DFT results

DD-PBE0 on HSE06 geometries run on hexagonal GaN, complex of a scandium-on-gallium substitution and a nitrogen monovacancy, charge +2, spin 1/2, about Cs symmetry, nucleus: Sc with 3 N at 2.02 to 2.05 Å, part of the defect and with the most spin (remark: not checked against measurements) finished: scandium-45 quadrupole coupling constant (QCC) = -33.9 MHz
DD-PBE0 on HSE06 geometries run on monoclinic HfO2, complex of a scandium-on-hafnium substitution and a tungsten-on-hafnium substitution, charge +2, spin 1/2, about C1 symmetry, nucleus: Sc with 7 O at 2.09 to 2.30 Å, part of the defect, 2.18 Å from the atom with the most spin (remark: not checked against measurements; the sign means little, as η is near 1) finished: scandium-45 quadrupole coupling constant (QCC) = 9.59 MHz
r2SCAN on HSE06 geometries run on 4H-SiC (No. 186), complex of an aluminum-on-silicon substitution and a scandium-on-silicon substitution, 4H polytype, charge -1, spin 1/2, on the hexagonal site of Si and the quasi-cubic site of Si, about Cs symmetry, nucleus: Sc with 4 C at 2.09 to 2.17 Å, part of the defect, 2.14 Å from the atom with the most spin (remark: not checked against measurements; the sign means little, as η is near 1) finished: scandium-45 quadrupole coupling constant (QCC) = 12.7 MHz